F32MgNi3Y8 in C2/m
functional: r2SCAN+U
E_f: -3.96 eV/atom

Ru6Sc5Sn in Cmmm
functional: r2SCAN
E_f: -0.55 eV/atom

diopside (CaMgO6Si2)
functional: r2SCAN+U
E_f: -3.28 eV/atom
experimental value: formation enthalpy -3202.4 kJ/mol (298 K)

TaTe5 in Cmcm
functional: r2SCAN+D4
E_f: -0.18 eV/atom

Cd2Cl3Te in P21/c
functional: r2SCAN+D4
E_f: -1.09 eV/atom

Cu3Mn3Te8 in R-3m
functional: r2SCAN
E_f: -0.28 eV/atom

Bi5La8Sn in I-4
functional: r2SCAN
E_f: -1.09 eV/atom

CoAl15Sb12As4 in R3m
functional: r2SCAN+rVV10
E_f: -0.24 eV/atom